{"compound": "TaBF8", "space_group": "P-1", "method": "r2SCAN+rVV10", "D_calc [g/cm^3]": 4.48, "signed distance to the hull of all other phases (positive above) [meV atom⁻¹]": 4, "crystal binding energy relative to isolated atoms [eV atom⁻¹]": 5.47}
{"compound": "TiIrF₅", "space_group": "P1̄", "method": "r2SCAN+U", "D_calc [g/cm^3]": 5.52, "signed distance to the hull of all other phases (positive above) [meV atom⁻¹]": 74}
{"compound": "Hf₂Te₅", "space_group": "P2₁/m", "method": "r2SCAN+rVV10", "D_calc [g/cm^3]": 7.44, "signed distance to the hull of all other phases (positive above) [meV atom⁻¹]": 58, "crystal binding energy relative to isolated atoms [eV atom⁻¹]": 4.49, "DOS(E_F) [per eV per atom]": 0.03}
{"compound": "Ta4Si", "space_group": "P21/m", "method": "r2SCAN", "D_calc [g/cm^3]": 14.66, "signed distance to the hull of all other phases (positive above) [meV atom⁻¹]": 13, "crystal binding energy relative to isolated atoms [eV atom⁻¹]": 7.67, "DOS(E_F) [per eV per atom]": 0.55}